At the rev-vdW-DF2 level, ordered CdS0.5Se0.5 (space group P-4m2, no. 115) (+2% [001] uniaxial strain, lateral dimensions fixed) shows a harmonic average of the effective mass of holes over crystal directions of 0.169 m_0, a total energy per atom referenced to zero strain of 2.125 meV/atom and a longitudinal stress in uniaxial tension (+) or compression (−) of 1.219 GPa. According to DFT (PBEsol), half-Heusler titanium nickel tin has a harmonic average of the effective mass of holes over crystal directions of 0.915 m_0. At the DFT (PBE) level, O3-ScNaO2 (biaxially strained by +2% in the (0001) plane, cell otherwise fixed) (remark: doubtful) shows a harmonic average of the effective mass of holes over crystal directions of 1.000 m_0. According to DFT-LDA, B2AlP2Sb (space group P3m1, no. 156) (remark: doubtful: the gap is so narrow that the bands may be inverted) has a harmonic average of the effective mass of holes over crystal directions of 0.287 m_0. According to GFN1-xTB (tight binding), zinc-blende BP (space group F-43m) (+0.8% uniaxial strain along [001]) has a harmonic average of the effective mass of holes over crystal directions of 0.238 m_0, a total energy per atom referenced to zero strain of 0.622 meV/atom and a longitudinal stress in uniaxial tension (+) or compression (−) of 2.084 GPa. According to DFT-LDA, HfPtSi (space group F-43m) (+2.4% biaxial strain in the (001) plane, other dimensions held) has a harmonic average of the effective mass of holes over crystal directions of 0.400 m_0. According to r2SCAN meta-GGA, ordered Ga0.5Al0.5N (space group R3m, no. 160) (biaxial ε_∥ = +0.8%, (0001) plane) has a harmonic average of the effective mass of holes over crystal directions of 0.569 m_0, a total energy per atom referenced to zero strain of 2.025 meV/atom and an average in-plane stress (σ_xx + σ_yy)/2 (tensile > 0) of 3.884 GPa. At the DFT (PBE) level, wurtzite AlN (space group P63mc) (at 6 GPa) shows a harmonic average of the effective mass of holes over crystal directions of 0.668 m_0.